Calculated properties

We ran DD-RSH-CAM on vanadium (V, which isn't a vacancy) on Mo's site in 2H-MoSe2 [P63/mmc] and found that its distance from the V atom to its nearest neighbour, Se (charge 0) is 2.46 Å, its displacement of the V atom from the lattice site (charge 0) is 0.01 Å, its distance from the V atom to its nearest neighbour, Se (charge -1) is 2.47 Å and its displacement of the V atom from the lattice site (charge -1) is 0.01 Å.